Simulation summary

Crystal & Symmetry & Method & Remark & Result \\
\hline
ZrIr2Zn & P4/mmm & r2SCAN meta-GGA & - & electrical resistivity at 300 K 9.7 μΩ·cm \\
Al2CO & R-3m & MACE-MPA-0 (machine-learned potential) & without LO-TO splitting & highest optical phonon frequency at Γ 673 cm^-1 \\